Calculated properties

Crystal; Symmetry; Case; experiment; Method; Remark; Result
ZrTa2C; #194; with the lattice vectors of ZrW2C; -; DFT (LDA); -; density of states N(E) averaged over approximately EF ± 0.2 eV 0.877 states/eV per atom
MnSn4; Fmmm; -; -; optPBE-vdW; -; V/N 25.7 Å^3/atom
CdHgZn2S4; #160; -; -; MACE-MPA-0 (machine-learned potential); -; V/N 23.3 Å^3/atom
CuAu-ordered AlGaN2; -; superlattice with 1/1 periodicity; -; DFT-r2SCAN; doubtful: two programs disagree under PBEsol; lattice thermal conductivity parallel to c (300 K) 119.7 W/m-K
Hg4Te3Se; #215; -; -; optB88-vdW; -; E_f -0.16 eV/atom
NbB2 (niobium diboride); #59; -; NbB2 (hexagonal, P6/mmm): density 6.8 g/cm³ (298 K); DFT-r2SCAN; -; "density 5.991 g/cm³; mean nearest-neighbour (NN) spacing 1.997 angstrom; lattice parameter along the a axis 2.999 angstrom; lattice constant b 4.845 angstrom; unit-cell edge length c 4.370 angstrom; mean Nb-site bond distance (CN = 8) 2.401 angstrom"
Ca2Sn3O8; #12; under uniaxial strain of +2% in the [010] direction; -; DFT-r2SCAN; -; ε(0) 9.2
As5P3; #156; under uniaxial strain of +2% in the [11-20] direction; -; vdW-DF-cx; -; V/N 22.7 Å^3/atom